DFT results

1. NaYAsBr (No. 160), (0001) biaxial strain, ε = -2%: LDA energy difference ΔE with respect to the unstrained lattice 5.613 meV per atom, avg. in-plane stress (+ = tension) -1.816 GPa
2. wurtzite BeO, (10-10) biaxial strain, ε = +2.4%: MACE-MPA-0 (machine-learned potential) energy difference ΔE with respect to the unstrained lattice 9.948 meV per atom, avg. in-plane stress (+ = tension) 9.113 GPa
3. cubic perovskite SrTiO3, (001) biaxial strain, ε = +1.5%: PET-OMat-S (machine-learned potential) energy difference ΔE with respect to the unstrained lattice 5.712 meV per atom, avg. in-plane stress (+ = tension) 4.809 GPa
4. Nb2P5 (No. 62), (001) in-plane biaxial strain of +1%, no out-of-plane cell relaxation: SevenNet-0 (machine-learned potential) energy difference ΔE with respect to the unstrained lattice 2.683 meV per atom, avg. in-plane stress (+ = tension) 2.629 GPa
5. W4MoN5 (P-6m2), -0.8% biaxial strain in the (0001) plane: PET-MAD-S 1.6 (machine-learned potential) energy difference ΔE with respect to the unstrained lattice 2.316 meV per atom, avg. in-plane stress (+ = tension) -4.707 GPa
6. BiSb3Te6, sheet, strained +3% along both in-plane axes: PBEsol energy difference ΔE with respect to the unstrained lattice 12.30 meV per atom, average in-plane stress σ2D (+ tensile, − compressive) 2.005 N/m
7. Ag2PdP2O7 (No. 15), (010) biaxial strain, ε = +2%: PBE energy difference ΔE with respect to the unstrained lattice 1.849 meV per atom, avg. in-plane stress (+ = tension) 0.964 GPa
8. Ni, ε_[110] = -1.5%, uniaxial: EAM (force field) energy difference ΔE with respect to the unstrained lattice 1.795 meV per atom, uniaxial stress (tension positive) -3.651 GPa